First-principles data

Within r2SCAN meta-GGA, the (211) surface of Zr4CuP [P4/mcc] is found to have a work function of 3.92 eV.